{"compound": "barium lithium orthosilicate (Li2BaSiO4)", "space_group": "P63cm", "method": "r2SCAN", "bulk modulus [GPa]": 82}